LC-ωPBE-D3(BJ)/SMD//B3LYP-D4 run on acid hydrolysis of the Si–N bond in the silicon nitride cluster model Si(NH2)3-NHSiH3 by H3O⁺ in aqueous solution, explicit solvation by 3 further H2O, 1 mol dm⁻³ etchant, associative mechanism as an alternative to the lowest route found (remark: this method missed its lab check; ωB97M-V's Si-N barriers are far below those from measured etch rates) finished: Gibbs energy barrier at 25 °C (largest rise from the reactants or any minimum reached first) = 69.1 kJ/mol
transition-state theory on optB88-vdW//r²SCAN+rVV10 run on bare Cu(111), reaction C5H7O2* + NH3 → Hacac + NH2* at a full inhibitor layer of acetylacetone (enol) (bound by Hacac → C5H7O2* + ½ H2; 2.7 per nm²), 1.48 nm² cell, gas at 10 Pa (remark: r2SCAN+rVV10 missed its lab check on layers' densities and losses; includes a rearrangement of the surface; other bonds change too) finished: log10 of the net rate per site in s⁻¹, ignoring competing reactions (150 °C) = -3.9, log10 of the net rate per site in s⁻¹, ignoring competing reactions (250 °C) = -2.3, log10 of the net rate per site in s⁻¹, ignoring competing reactions (350 °C) = -1.6, log10 of the net rate per site in s⁻¹, ignoring competing reactions (450 °C) = -1.1
r²SCAN+rVV10 run on M-phase (P21/c) HfO2 (-101) film with 10 layers of metal ions and vacuum on both sides, nothing adsorbed on either face (remark: not checked against measurements) finished: surface stress along the cell's 5.18 Å edge (positive if tensile) = -2.19 N/m, surface stress perpendicular to the cell's 5.18 Å edge (positive if tensile) = 5.50 N/m, magnitude of the shear surface stress along the cell's 5.18 Å edge = 0.01 N/m
rev-vdW-DF2 run on the reaction Si2* → 2 Si* on Ni-terminated δ-Ni2Si(100) (axes b < a < c) (remark: the saddle has no imaginary mode on a rigid slab) finished: Si-Si distance in the transition state (breaking bond) = 4.20 Å, net Bader charge on the adsorbate in the transition state = 0.60 e, zero-point correction to the forward barrier = -0.01 eV
ωB97M-V//r²SCAN+rVV10 run on CF3 adsorbed on silanol-terminated α-cristobalite SiO2(101), 4.9 single (non-geminal) silanols per nm², coverage 0.61 × 10¹⁴ cm⁻², molecular state (remark: the same calculation in r2SCAN+rVV10 missed its lab check; at best metastable, as a reacted form is lower in r2SCAN+rVV10) finished: adsorption energy (negative if bound) = -0.25 eV
RPBE on rescaled r²SCAN geometries run on titanium(III) nitride (space group Fm-3m), Cl trapped at a vacancy of Ti, Cl coordination: 6 N + 4 Ti, incl. E_f of the Ti vacancy, μ_Cl from Cl2(g), μ_Ti from elemental Ti (remark: not checked against measurements) finished: solution energy (without zero-point energy) = 8.79 eV, solution energy (with zero-point energy from r2SCAN) = 8.84 eV
LAK with a full core hole on r²SCAN geometries run on amorphous multicomponent oxide with In, Ga and Zn cations in a mole ratio of 10:1:1, O atom (neighbours In at 2.15 Å (which has 6 O), In at 2.17 Å (5 O), In at 2.26 Å (6 O), In at 2.42 Å (6 O)), pristine, quenched model 3, 1 eV broadening, energies calibrated against the measured ZnO peak (remark: such values missed their lab check; a learned potential made the glass) finished: onset of the O K-edge absorption (where the cross-section reaches 0.25 Mb) = 531.33 eV, centroid of the O K-edge absorption (over 528 to 548 eV) = 537.89 eV, peak energy of the O K-edge absorption (1st of 4 peaks) = 533.3 eV, peak energy of the O K-edge absorption (2nd of 4 peaks) = 537.8 eV, peak energy of the O K-edge absorption (3rd of 4 peaks) = 541.4 eV, peak energy of the O K-edge absorption (4th of 4 peaks) = 544.8 eV
r²SCAN+rVV10 run on otherwise H-covered 4H-SiC(000-1) with bilayer steps, reaction N2(g) → N2* (addition to dangling bonds; one N atom bonds to each site) at an atom of a step's edge and the lower terrace's nearest (bare Si and bare C), 2.62 nm² cell finished: length of the new N-Si bond in the product = 1.83 Å, length of the new N-C bond in the product = 1.55 Å
CCSD(T)//ωB97X-D3(BJ) run on the gas-phase dissociative ionization e⁻ + Mo(C2H4)(CO)2 → Mo(CO)2⁺ + C2H4 + 2 e⁻ (remark: not checked against measurements; a large triples correction) finished: thermochemical threshold energy at 0 K = 8.79 eV
PBE0-D3(BJ)//ωB97X-D3(BJ) run on gas-phase dissociative ionization e⁻ + SnMe2(tBu) → SnMe2 + tBu⁺ + 2 e⁻ (remark: not checked against measurements) finished: thermochemical threshold energy at 0 K = 7.97 eV
r²SCAN+rVV10 run on a-SiOₓ (x = 1.75, Si40O70 model), reaction Si-O + NH3 → Si-NH2 + H-O of one molecule with one Si-O bond, at one 1.63 Å bond picked as typical, with the attacked Si bonded to 3 O and 1 Si, and the leaving O to 2 Si at an angle of 147° to the bond, in the product (remark: the glass is a bond-switching model; other bonds change too; the attacked bond doesn't fully break) finished: Bader charge of the attacked Si = 2.49 e, Bader charge of the leaving O = -1.47 e, Bader charge of the molecule's N = -1.64 e, Bader charge of the transferred H = 0.65 e
r²SCAN+rVV10 run on SiMe3(NMe2) adsorbed on bare wurtzite ZnO(10-10), coverage 0.75 × 10¹⁴ cm⁻², molecular state finished: shortest bond from adsorbate N to surface Zn = 2.13 Å, largest change in Si-N bond length on adsorption = 0.081 Å, largest change in C-N bond length on adsorption = 0.041 Å, largest change in Si-C bond length on adsorption = -0.016 Å
HSE06 on r²SCAN geometries run on amorphous multicomponent oxide with In, Ga and Zn cations in a mole ratio of 5:1:6, O atom (bonded to 1 In and 3 Zn; 3.03 Å from the defect) at an O vacancy holding one H (charge -1; as H on metal; the missing O was bonded to 2 In and 2 Zn; nearest metals Zn at 2.0 Å, Zn at 2.1 Å, In at 2.1 Å, In at 2.3 Å and In at 3.7 Å) (remark: such values missed their lab check; a learned potential made the glass; metals trap two of the electrons, and in HSE06 such forms are almost never as stable as charge +1; includes a lasting rearrangement of the glass) finished: quadrupole coupling C_Q of ¹⁷O = 1.70 MHz
HSE06 hybrid DFT run on β-Si3N4 (space group P63/m), Si on N's site next to a vacancy of N, on the N site with 3 Si neighbours at a mean 1.73 Å and the N site with 3 Si neighbours at a mean 1.74 Å, net spin 1 μB at charge +3 and 0 μB at charge +2 (remark: the pair isn't bound at some charges; such values missed their lab check) finished: emission width at 0 K (electron capture at charge +3) = 0.54 eV
r2SCAN meta-GGA run on the bcc Mo(001) / hcp Ru(10-10) junction, listed from the bottom up, matched at 7:6 surface cells, strained by up to 1.5%, each crystal's close-packed rows turned from the last one's by 11° (remark: an idealized interface; a lower structure may exist) finished: net Bader charge per area of the lower Mo = 5.1 e/nm², net Bader charge per area of the upper Ru = -5.1 e/nm²
r²SCAN + one-dimensional multiphonon theory with HSE06 coupling run on InGaZnO4 (space group P2/m), vacancy of Ga next to interstitial H, with its cations ordered, net spin 1 μB at charge +1 and 0 μB at charge 0 (remark: one charge is never the lowest (negative U); the spin is unsure; from an extrapolated curve; such values missed their lab check badly, and real capture can be far faster) finished: direct multiphonon capture cross-section at 300 K (hole capture at charge 0) = 2.5e-15 cm²
scalar-relativistic r²SCAN run on isolated neutral Be–Ga diatomic system, screened-to-unscreened ratio of the internuclear potential, for the lowest state found (remark: not checked against measurements) finished: screening function (0.35 Å apart) = 0.139, screening function (0.4 Å apart) = 0.115, screening function (0.45 Å apart) = 0.0963, screening function (0.5 Å apart) = 0.0801, screening function (0.6 Å apart) = 0.0545, screening function (0.7 Å apart) = 0.0374
transition-state theory on optB88-vdW//r²SCAN+rVV10 run on amorphous Al2O3 with 7.2 OH/nm², Mo(CO)6 adsorbed on a full inhibitor layer of aniline (bound by aniline + OH* → C6H6N* + H2O; 4.5 per nm²), less one molecule per cell,, lateral cell area: 1.11 nm² (remark: not checked against measurements; one patch of a glass that a learned potential made; the slab has a lower form; with estimated vibrations) finished: Arrhenius activation energy of molecular desorption (250 °C) = 0.51 eV, log10 of the rate constant of molecular desorption in s⁻¹ (150 °C) = 10.4, log10 of the rate constant of molecular desorption in s⁻¹ (250 °C) = 11.5, log10 of the rate constant of molecular desorption in s⁻¹ (350 °C) = 12.3
HSE06-D3(BJ)//r²SCAN+rVV10 run on Si(111) with one H bonded to every outermost Si atom, etch step (*Si)3SiF + F(g) → (*Si)2SiF2 + *Si• (F• breaking the Si-Si back bond), lateral cell area of 1.15 nm² (remark: this method missed its lab check on barriers; a barrierless path may exist; its electronic state is in doubt; semilocal DFT tends to lower or remove radicals' barriers; the etchant has already bound at the start; the saddle may be that of another motion) finished: activation barrier (from the start of the path) = 0.67 eV, transition-state energy (relative to the separated reactants) = -2.19 eV
rev-vdW-DF2 run on Hhfac adsorbed on Rh(111), Hhfac: hexafluoroacetylacetone (enol) (remark: this method missed its lab check on binding energies) finished: harmonic free energy of adsorption at 10 Pa (200 °C) = -0.41 eV, harmonic free energy of adsorption at 10 Pa (300 °C) = -0.10 eV, harmonic free energy of adsorption at 10 Pa (400 °C) = 0.20 eV
harmonic transition-state theory on RPBE//rev-vdW-DF2 run on bond scission of adsorbed CH2CH that gives C2H2* and H* on cobalt (0001) finished: log10 of the forward rate constant in s⁻¹ (200 °C) = 10.6, log10 of the forward rate constant in s⁻¹ (300 °C) = 10.9, log10 of the forward rate constant in s⁻¹ (400 °C) = 11.2, log10 of the backward rate constant in s⁻¹ (300 °C, per site at unit coverages) = 4.8
r2SCAN meta-GGA run on amorphous multicomponent oxide with In, Ga and Zn cations in a mole ratio of 1:1:2, Ga atom (bonded to 4 O; 2.46 Å from the defect) at an O vacancy (charge +2; the missing O was bonded to 2 In and 1 Ga; nearest metals In at 2.2 Å, Ga at 2.5 Å, In at 2.5 Å, Zn at 3.4 Å and In at 3.9 Å) (remark: such values missed their lab check; a learned potential made the glass; includes a lasting rearrangement of the glass) finished: quadrupole coupling C_Q of ⁷¹Ga = -21.7 MHz, field-gradient asymmetry η = 0.78
rev-vdW-DF2 run on clean Ru(0001), ordered monolayer of the phosphonic acid C8H19O3P (R-PO(OH)2 → RPO3* + H2, R = octyl), coverage 3.17 molecules nm⁻², 1 per surface cell (remark: this kind of calculation missed its lab check) finished: monolayer thickness (from the uncoated surface's top atom to the molecules', not counting H) = 9.5 Å
r2SCAN meta-GGA run on amorphous multicomponent oxide with In, Ga and Zn cations in a mole ratio of 4:2:3, O atom (bonded to 3 In and 1 Zn; 3.29 Å from the defect) at an O vacancy holding one H (charge -1; as H on metal; the missing O was bonded to 1 In, 1 Ga and 2 Zn; nearest metals Ga at 1.7 Å, Zn at 2.1 Å, In at 2.5 Å, Zn at 2.9 Å and Zn at 3.5 Å) (remark: such values missed their lab check; a learned potential made the glass; it may ionize in a larger cell; metals trap two of the electrons, and in HSE06 such forms are almost never as stable as charge +1) finished: quadrupole coupling C_Q of ¹⁷O = -2.70 MHz, field-gradient asymmetry η = 0.28